[Ru(NO3)(H2O)5]⁺ in aqueous solution, octahedral, singlet, ligand bound by 1 O; ligand, in any protonation state: nitrate | B3LYP-D4/C-PCM with no outer waters | highest harmonic wavenumber: 3801 cm-1
aqueous [Ru(OH)3(H2O)3]⁺, octahedral, triplet | B3LYP-D4/C-PCM with no outer waters | highest harmonic wavenumber: 3795 cm-1
[Ge(C6H5O7)(OH)2(H2O)]⁻(aq), octahedral, singlet, ligand bound by 1 alcohol O and 2 carboxyl O, protonated at carboxyl O; ligand, in any protonation state: citrate | B3LYP-D4/C-PCM with no outer waters | highest harmonic wavenumber: 3799 cm-1
[Ru(NH3)3(H2O)3]³⁺ complex in water, octahedrally coordinated, doublet spin state | B3LYP-D4/C-PCM with no outer waters | highest harmonic wavenumber: 3794 cm-1
C3H6NO3⁻ in aqueous solution, singlet, protonated at alcohol O; ligand, in any protonation state: L-serinate | B3LYP-D4/C-PCM with no outer waters | highest harmonic wavenumber: 3635 cm-1
aqueous-phase [AlF2(OH)(H2O)3], geometry: octahedral, multiplicity: 1 | B3LYP-D4/C-PCM with no outer waters | highest harmonic wavenumber: 3846 cm-1
aqueous-phase [Ni(C2O4)(H2O)4], octahedral, triplet, ligand bound by 2 carboxyl O; ligand, in any protonation state: oxalate | B3LYP-D4/C-PCM with no outer waters | highest harmonic wavenumber: 3825 cm-1
[Ga(C2H2O2S)(H2O)4]⁺ in aqueous solution, octahedral, singlet, ligand bound by 1 carboxyl O and 1 thiol S; ligand, in any protonation state: thioglycolate | B3LYP-D4/C-PCM with no outer waters | highest harmonic wavenumber: 3801 cm-1
[Zn(C6H4NO2)(H2O)4]⁺ in aqueous solution, octahedral, singlet, ligand bound by 1 carboxyl O and 1 ring N; ligand, in any protonation state: picolinate | B3LYP-D4/C-PCM with no outer waters | highest harmonic wavenumber: 3829 cm-1
aqueous [SnF(H2O)3]⁺, distorted seesaw, singlet | B3LYP-D4/C-PCM with no outer waters | highest harmonic wavenumber: 3815 cm-1
aqueous-phase [Sr(C2H6O7P2)(H2O)5], square antiprismatic, singlet, ligand bound by 1 alcohol OH and 2 phosphoryl O, protonated at coordinated alcohol O and phosphoryl O ×2; ligand, in any protonation state: 1-hydroxyethane-1,1-diphosphonate | B3LYP-D4/C-PCM with no outer waters | highest harmonic wavenumber: 3850 cm-1
aqueous [Pb(C6H4N3)(H2O)5]⁺, roughly pentagonal pyramidal, singlet, ligand bound by 1 ring N; ligand, in any protonation state: benzotriazole | B3LYP-D4/C-PCM with no outer waters | highest harmonic wavenumber: 3818 cm-1
aqueous [FeCl2(OH)(H2O)2], distorted trigonal bipyramidal, sextet | B3LYP-D4/C-PCM with no outer waters | highest harmonic wavenumber: 3816 cm-1
aqueous [Ni(CH4N2S)(H2O)5]²⁺, octahedral, triplet, ligand bound by 1 S; ligand, in any protonation state: thiourea | B3LYP-D4/C-PCM with no outer waters | highest harmonic wavenumber: 3827 cm-1
[Ge(OH)(H2O)3]⁺ in aqueous solution, disphenoidal, singlet | B3LYP-D4/C-PCM with no outer waters | highest harmonic wavenumber: 3819 cm-1
aqueous [As(HPO4)(OH)4]⁻, trigonal bipyramidal, singlet, ligand bound by 1 phosphoryl O, protonated at phosphoryl O; ligand, in any protonation state: phosphate | B3LYP-D4/C-PCM with no outer waters | highest harmonic wavenumber: 3772 cm-1
aqueous [Mo(OH)5(H2O)]⁻, distorted octahedral, triplet | B3LYP-D4/C-PCM with no outer waters | highest harmonic wavenumber: 3826 cm-1
aqueous [NbO(C2O4)(OH)2(H2O)]⁻, distorted octahedral, singlet, ligand bound by 2 carboxyl O; ligand, in any protonation state: oxalate | B3LYP-D4/C-PCM with no outer waters | highest harmonic wavenumber: 3834 cm-1
aqueous [Pt(OH)(H2O)3]⁺, square planar, singlet | B3LYP-D4/C-PCM with no outer waters | highest harmonic wavenumber: 3781 cm-1
[AuCl(H2O)3]²⁺ in aqueous solution, S = 0 state in square-planar geometry | B3LYP-D4/C-PCM with no outer waters | highest harmonic wavenumber: 3712 cm-1
aqueous-phase [Ni(C8H4O4)(H2O)5], octahedral, triplet, ligand bound by 1 carboxyl O; ligand, in any protonation state: phthalate | B3LYP-D4/C-PCM with no outer waters | highest harmonic wavenumber: 3826 cm-1
aqueous-phase [Zr(C3H6NO2)(OH)3(H2O)], distorted octahedral, singlet, ligand bound by 1 amine N and 1 carboxyl O; ligand, in any protonation state: L-alaninate | B3LYP-D4/C-PCM with no outer waters | highest harmonic wavenumber: 3846 cm-1
aqueous-phase [NbO(NO3)(OH)2(H2O)2], distorted octahedral, singlet, ligand bound by 1 O; ligand, in any protonation state: nitrate | B3LYP-D4/C-PCM with no outer waters | highest harmonic wavenumber: 3804 cm-1
aqueous [Al(OH)3(H2O)2], trigonal bipyramidal, singlet | B3LYP-D4/C-PCM with no outer waters | highest harmonic wavenumber: 3852 cm-1